First-principles data

Formula	System	Functional	DOS near EF (about ±0.4 eV) [states/eV per atom]	Electron spin polarization in an energy window around EF [%]	Largest local spin magnetic moment μ_spin [Bohr magnetons]
tetragonal spinel ZnV2O4	Pb(V) defect, site fraction 1/8	GGA-PBEsol	0.432	40.53	1.406